GGA-PBE predicts that Ta₃Ti₃C₄Si₂ in P3m1, no. 156 (+1.6% biaxial strain in the (0001) plane, other dimensions held) has a mean nearest-neighbour (NN) spacing of 2.265 Å, a minimum distance from Ta to its nearest neighbors of 2.186 Å and a longest Ta bond length in the first coordination shell of 2.259 Å. GGA-PBEsol gives MnPd2Al in Fm-3m (on the lattice of MnCu2Al) a mean nearest-neighbour (NN) spacing of 2.531 Å and a mean distance between the palladium site and the 8 closest atoms of 2.531 Å. r²SCAN gives ZrMoSi in P-62m (on the lattice of ZrRuSi) a mean nearest-neighbour (NN) spacing of 2.588 Å and a mean distance between the molybdenum site and the 12 closest atoms of 2.820 Å. GGA-PBEsol predicts that GaRbH₄ in I4̄m2, no. 119 (+3% shear strain between [001] and [110]) has a mean nearest-neighbour (NN) spacing of 1.830 Å, a minimum distance from H to its nearest neighbors of 1.628 Å and a longest H bond length in the first coordination shell of 1.629 Å. GGA-PBE predicts that TaHfVC₃ in P3̄m1, no. 164 (+1.6% uniaxial strain along [0001], other dimensions held) has a mean nearest-neighbour (NN) spacing of 2.208 Å, a minimum distance from Hf to its nearest neighbors of 2.273 Å and a longest Hf bond length in the first coordination shell of 2.325 Å. PBE+D3(BJ) gives TiSSe in P3̄m1, no. 164 (+2% uniaxial strain along [1-100], other dimensions held) a mean nearest-neighbour (NN) spacing of 2.479 Å, a minimum distance from Ti to its nearest neighbors of 2.426 Å and a longest Ti bond length in the first coordination shell of 2.545 Å. GGA-PBEsol gives VGe₃ in Pm3̄n, no. 223 (+2.4% uniaxial strain along [111], other dimensions held) a mean nearest-neighbour (NN) spacing of 2.595 Å, a minimum distance from Ge to its nearest neighbors of 2.527 Å and a longest Ge bond length in the first coordination shell of 3.128 Å. GGA-PBE gives SnGeSiN₄ in Pm, no. 6 (+1.8% shear strain between [010] and [001]) a mean nearest-neighbour (NN) spacing of 1.817 Å, a minimum distance from Si to its nearest neighbors of 1.716 Å and a longest Si bond length in the first coordination shell of 1.825 Å. GGA-PBE predicts that LiFePO4 in R-3 (+4.5% biaxial strain in the (0001) plane, other dimensions held) (remark: not the ground state) has a mean nearest-neighbour (NN) spacing of 1.687 Å, a minimum distance from Li to its nearest neighbors of 1.849 Å and a longest Li bond length in the first coordination shell of 1.849 Å. GGA-PBEsol gives Pb2SnHfS6 in Amm2 (on the lattice of Pb2SnTiS6) a mean nearest-neighbour (NN) spacing of 2.463 Å and a mean distance between the hafnium site and the 4 closest atoms of 2.380 Å. GGA-PBEsol predicts that a sheet of NaGaSSe has a mean nearest-neighbour (NN) spacing of 2.575 Å, an out-of-plane distance between the outermost atoms of 5.826 Å, a cell length a of 3.764 Å and a mean distance between the sodium site and the 4 closest atoms of 2.771 Å. r²SCAN predicts that CuAu-ordered InGaSb2 in P-4m2 (+5.4% shear strain between [100] and [001]) has a mean nearest-neighbour (NN) spacing of 2.699 Å, a minimum distance from Ga to its nearest neighbors of 2.659 Å and a longest Ga bond length in the first coordination shell of 2.719 Å. GGA-PBE gives Zn₄MgS₅ in I4̄m2, no. 119 (on the lattice of CdZn4S5) a mean nearest-neighbour (NN) spacing of 2.392 Å and a mean distance between the magnesium site and the 4 closest atoms of 2.464 Å. LDA predicts that Ga₃AsSb₂ in I4̄m2, no. 119 (+4.5% biaxial strain in the (001) plane, other dimensions held) has a mean nearest-neighbour (NN) spacing of 2.621 Å, a minimum distance from As to its nearest neighbors of 2.571 Å and a longest As bond length in the first coordination shell of 2.571 Å. LDA gives Tl₃Ge in P6₃/mmc, no. 194 (on the lattice of Tl3Pb) a mean nearest-neighbour (NN) spacing of 3.295 Å and a mean distance between the germanium site and the 12 closest atoms of 3.373 Å. GGA-PBEsol gives nickel oxide (NiO) in R3̄m, no. 166 (+3% uniaxial strain along [11-20], other dimensions held) a mean nearest-neighbour (NN) spacing of 2.060 Å, a minimum distance from Ni to its nearest neighbors of 2.060 Å and a longest Ni bond length in the first coordination shell of 2.091 Å.